First-principles data

With PBEsol, from the optical spectrum, we obtain for TiTa (space group P4/nmm) (wavelength: 555, thickness: 200) a plasma energy of the free electrons of 6.22 eV.

Calculations on Sr$_{2}$Zn$_{6}$Si$_{3}$ (space group P$\bar{6}$2m) with r²SCAN, from the optical spectrum yield a plasma energy of the free electrons of 2.97 eV.